First-principles data

Si-doped wurtzite Al0.75Sc0.25N with Si on 6.25% of cation sites and charge-compensating vacancies on 2.08% of cation sites, ε = 0% (biaxial), (0001) film, Al32Sc12Si3N48 SQS supercell, collective wurtzite-to-wurtzite inversion via the layered-hexagonal geometry by r²SCAN+rVV10 => transition-state volume per cation 20.09 Å3, c/a ratio at the transition state 1.400, calculated band-gap energy (at the transition state) 2.24 eV
ordered Hf0.5Zr0.5O2 (No. 7), complex formed by substitutional W on the Hf site and substitutional Sc on the Hf site, ordered alloy, lowest-energy configuration for each charge state by HSE06 (remark: the supercell may bias an open shell's anisotropy; not checked against measurements) => P_min (q = 0), lowest principal value of the elastic dipole tensor P_ij (P > 0 for expansion) -7.5 eV, intermediate eigenvalue of the elastic dipole tensor in charge state 0 (positive for lattice expansion) -5.4 eV, highest principal component of the elastic dipole tensor, P_max (charge state 0, positive for expansion of the host) -3.4 eV
amorphous SiO2 surface with 1.4 free OH/nm², etch step (*O)2Si(OH)2 + H2O(g) → (*O)Si(OH)3 + *OH (H2O breaking the Si-O back bond, with a neighbouring group of the surface as the proton's relay; once the site has reacted with 1 H2O), Si center with Si-O distances of 1.61, 1.63, 1.63 and 1.64 Å before reaction, 1.63 Å bond cleaved, 1.45 nm² simulation cell by r²SCAN+rVV10 (remark: one patch of a glass that a learned potential made; one site of one small amorphous model; other bonds change too; the surface is metastable, as it has a lower form) => calculated thin-slab energy gap with the products still on the surface, taking surface states into account 5.57 eV
Cu(acac)2(g) + Cl(g) → Cu(CH3C(O)CHC(CH2)O)(acac)(g) + HCl(g), acac: acetylacetonate by ωB97X-D3(BJ) => ΔS‡ for the triplet channel referenced to the isolated reactants (T = 298 K, p = 1 bar) -107.6 J/(mol K), ZPE correction to ΔH‡ (triplet surface, relative to separated reactants) -18.1 kJ/mol
wurtzite GaN (P63mc), As on N's site next to Li on Ga's site, charge 0, atom: Li with 3 N at 1.91 to 1.94 Å, 1 As at 2.39 Å and 2 Ga at 2.55 Å, part of the defect by PBEsol ΔSCF on r²SCAN geometries (remark: such values missed their lab check, which had only other elements; HSE06 may give another structure) => Li 1s core-level binding energy shift relative to substitutional Li on the Ga site in charge state -2 1.77 eV
an adatom of Ni on free-standing monolayer WSe2 (2H) under 4% biaxial tension by HSE06 (remark: the same atoms are lower as another defect; not checked against measurements) => binding energy of the free neutral atom to the sheet (positive if bound) 1.54 eV
N vacancy with added H near the interface of SiO2 on the polar faces of GaN, d = 5.9 Å into GaN, interface 2: N-polar GaN(000-1)/SiO2 by TASK (remark: one site in one model; a metastable level in HSE06; the passivant doesn't stay bonded at the defect; an unsure charge correction; its depth differs with its charge; the same calculation in HSE06 missed its lab check) => E_t − E_v (+4/+3), GaN 0.29 eV
B4 ZnO, complex formed by an O-site vacancy and substitutional Ag on the Zn site, minimum-energy configuration at every charge state by HSE06 (remark: not checked against measurements) => relaxation volume at charge +1, Fermi level at the top of the valence band 13.2 Å3, relaxation volume in charge state +1 with the Fermi level at the conduction band minimum 15.8 Å3, sensitivity of the defect formation energy to biaxial tensile strain in the (001) plane, charge state +1, electron chemical potential at the VBM -133 meV/%, strain sensitivity of the defect formation energy under [100] uniaxial tensile stress, signed minimum over orientations (q = +1, Fermi level at VBM) -51 meV/%, upper limit over orientations of the formation energy vs. tensile strain slope, uniaxial stress along [100], charge +1, Fermi energy at the valence band edge -31 meV/%
amorphous In-Ga-Zn oxide (In:Ga:Zn = 5:1:6), Zn atom (neighbours O at 1.90, 1.94 and 1.99 Å; H at 1.81 Å; nearest metal Zn at 2.88 Å; 1.74 Å from the defect) at an O vacancy holding one H (charge +1; as H on metal; the missing O was bonded to 2 In and 2 Zn; nearest metals Zn at 1.7 Å, In at 2.0 Å, In at 2.6 Å, Zn at 2.8 Å and Zn at 3.0 Å) by r2SCAN (remark: not checked against measurements; a learned potential made the glass; without the cell's charged background, about 0.2 eV higher per unit of positive charge; with the core hole its sign may differ) => initial-state zinc 1s core-electron binding energy minus its mean value in the film without defects 0.60 eV, Zn 1s binding energy shift without final-state effects, relative to the same atom in the absence of the defect 0.65 eV
outward diffusion of N at the Si/Ti-terminated TiSi(210) surface, axes b < c < a, 1.0 N atoms/nm², from its most stable site up to 2.15 Å deep to that on the surface by rev-vdW-DF2 + harmonic transition-state theory (remark: not checked against measurements; a lower route may have been missed) => log10 of the rate coefficient in 1/s at 200 °C 6.0, log10 of the rate coefficient in 1/s at 300 °C 7.2, log10 of the rate coefficient in 1/s at 400 °C 8.1
single Sc-for-Mo substitution 0.6 Å under the terminating Si plane of Mo3Si(110) by rev-vdW-DF2 (remark: this method missed its lab check on pure metals) => substitutional formation energy E_form (Sc supplied by solid scandium, Mo removed to solid molybdenum) -1.37 eV, ΔE_seg (this site minus the equivalent site at 4.1 Å depth) -1.26 eV
unsupported ultrathin film of rutile-phase TiO2 (P42/mnm) consisting of 6 cation planes parallel to (110), 2×1 supercell, non-passivated, 2 Sm_Ti and 1 V_O in each 38 Å² cell, dopants placed in the interior (middle) layers by r²SCAN+rVV10 (remark: not checked against measurements; the k-mesh can miss a band edge; 4f levels left out) => surface ionization potential on the side where the vacuum level lies higher 7.87 eV, IE (lower-E_vac face) 7.42 eV, electron affinity of the surface with the higher vacuum level 5.66 eV, lower-vacuum-level-side electron affinity 5.21 eV, calculated band-gap energy (counting any surface states) 2.21 eV